formula	symmetry	case	measured	method	remark	heat of formation [eV per atom]
ScInGaN3	P3m1	-	-	PBEsol	doubtful: it includes the strain energy of another functional's geometry	-0.68
Co2PtSi6	P-3m1	-	-	MS2	doubtful: it includes the strain energy of another functional's geometry	-0.30
ZrScPb2	Pmmm	-	-	PET-OMat-S (machine-learned potential)	-	-0.21
MgSnGe2N4	Cm	-	-	LDA	doubtful: it includes the strain energy of another functional's geometry	-0.43
NbTi3Si4	Pmmm	-	-	LAK	doubtful: it includes the strain energy of another functional's geometry	-0.38
SnPb	Fm-3m	-	-	PBEsol	-	0.12
Pt3Pd3GeSi2	P-62m	-	-	RPBE	doubtful: it includes the strain energy of another functional's geometry	-0.57
AgAuSn2	P-3m1	-	-	PET-OMat-S (machine-learned potential)	-	-0.12
CsPbCl2I	Pmmm	-	-	TPSS	doubtful: it includes the strain energy of another functional's geometry	-1.39
Na3GaO3	C2/m	-	-	MACE-MPA-0+D3(BJ) (machine-learned potential)	-	-1.83
Ge2TiO6	I4/mmm	-	-	PBE	doubtful: it includes the strain energy of another functional's geometry	-1.51
Mg2Sn2S3Se	Cm	-	-	SevenNet-l3i5 (machine-learned potential)	-	-0.83
Sb2Te3 (antimony(III) telluride)	R-3m	-	formation enthalpy = -56.5 kJ/mol, or -0.117 eV/atom (rhombohedral, 298 K)	SevenNet-0+D3(BJ) (machine-learned potential)	-	-0.15
Sr2RuSnO6	P4/mcc	-	-	MACE-MPA-0 (machine-learned potential)	-	-2.11
ScTaB4	Pmmm	-	-	PBE	-	-0.89
Pb2SbBr	P4/mmm	-	-	PBE	-	-0.28
Sn4S2TeSe	Pm	-	-	r2SCAN+rVV10	-	-0.45
InAsO4 (indium arsenate)	P3121	-	InAsO4 (phase not stated): formation enthalpy = -233.8 kcal/mol (298 K)	PBE	doubtful: it includes the strain energy of another functional's geometry	-1.26
BeCd3S3Se	R3m	-	-	PBEsol	-	-0.60
HfSiO4 (hafnium silicate)	Cmmm	-	HfSiO4 (hafnon (zircon structure), I41/amd): formation enthalpy = -2050.6 kJ/mol (298 K, drop solution calorimetry)	r2SCAN+rVV10	doubtful: it includes the strain energy of another functional's geometry	-3.29
VTaNbC3	C2/m	C2/m ordering, 56% unlike pairs	-	AM05	doubtful: it includes the strain energy of another functional's geometry	-0.60
CdScAlTe4	I-4	-	-	r2SCAN	-	-0.77
MnNiCoPd	P4mm	-	-	r2SCAN	doubtful: it includes the strain energy of another functional's geometry	-0.11
Pb2HfNbO6	P4mm	-	-	PBE	-	-2.20